Computed values

When GaAl₂P₂Sb in I4̄m2 is calculated with PBEsol+D3, the bulk elastic modulus is 76 GPa.
We ran MACE-MPA-0 (machine-learned potential) on Y7ScO4 in C2 and found that its bulk elastic modulus is 84 GPa.